MgCd4S5 [I-4m2, no. 119] was studied in optB86b-vdW, where its harmonic average of the effective mass of holes over crystal directions equals 0.388 m0.
Within PBEsol, CuInGeS4 [I-4, no. 82] (with the lattice vectors of CuInSiS4) (remark: doubtful) is found to have a static dielectric constant of 10.7.
Sc2In3YN6 [C2/m, no. 12] was studied in PET-OMAD-S (machine-learned potential), where its E_f equals -0.91 eV per atom.
GaAl3P3As [Pmm2] was studied in r2SCAN, where its lowest ω_opt(Γ) (< 0 if imaginary) equals 90.94 1/cm, its ⟨ε_∞⟩ equals 8.044 and its mean long-wavelength refractive index equals 2.836.